DFT results

Ca2Pt3O8 in R-3m, O vacancy, site 6c at 0 0 0.1; r2SCAN with HSE06 band edges (remark: further charges may be stable); number of unpaired spins in charge state 0: 0.00; number of unpaired spins in charge state -2: 2
SnNiF6 in R-3, rhombohedral, (10-11) surface plane, top layer a half layer of Ni, then F, from the bulk band edges; r2SCAN+U; CBM depth below vacuum: 4.95 eV
Al2(CN2)3 in R-3c, S on N's site; r2SCAN with HSE06 band edges; PL band width W(300 K) for hole capture by the -1 state: 0.73 eV
silver indium disulfide in R-3m, rhombohedral, (10-14) surface plane, top layer AgInS2, then AgInS2, from the bulk band edges; r²SCAN; CBM depth below vacuum: 4.80 eV
K2H7P3O9 in P-1, triclinic, (001) surface plane, top layer KO2, then K, from the bulk band edges; r²SCAN; ionization energy: 7.37 eV
Cs2GeSe4 in C2/m, monoclinic, (001) surface plane, top layer Se, then Cs, from the bulk band edges; HSE; ionization energy: 5.00 eV
ZnTe in P63mc, Te vacancy, site 2b at 1/3 2/3 0.84, in the growth that favours it most; r2SCAN+rVV10 with HSE06 band edges (remark: further charges may be stable); ΔEf(q = +2) with the Fermi energy at the VBM: 0.77 eV; ΔEf(q = +1) with the Fermi energy at the VBM: 2.04 eV; ΔEf(q = 0) with the Fermi energy at the VBM: 2.38 eV; ΔEf(q = -1) with the Fermi energy at the VBM: 4.01 eV; ΔEf(q = -2) with the Fermi energy at the VBM: 5.33 eV
BaIn4 in I4/mmm, dilute Co solute; r²SCAN (remark: it replaces In); ΔH_soln (at solute saturation): 0.88 eV; solute-induced volume change: -18.8 Å³ per solute atom; solute magnetic moment: 1.7 μ_B